Computed values

1. Mn in place of Ru at the Σ = 7 (321) symmetric tilt grain boundary (tilt axis [-111]) in CsCl-type RuAl, Ru substitutional site, 2.1 Å off the boundary plane, 1 solute/1.00 nm²: DFT (r2SCAN) (remark: not checked against measurements) segregation energy from a substitutional site in bulk RuAl (negative if bound) -0.17 eV